First-principles data

When the AlYO3(11-20) surface in R-3c, No. 167 (10.6 Å film) is calculated with PBE, the surface energy is 1.2 J m⁻².
When the (100) surface of CoPtSi2 in Pmn21 (5.1 Å film) is calculated with r2SCAN, the calculated bandgap is 0.0 eV.